Simulation summary

CsLiF2 (C2/c)
functional: r2SCAN
rigidity modulus: 11.8 GPa
Young's modulus: 32 GPa

Bi3 Br2 Ge1 Ir1 (Cm, monoclinic)
functional: PBE
total magnetic moment per atom: 0.0 μB per atom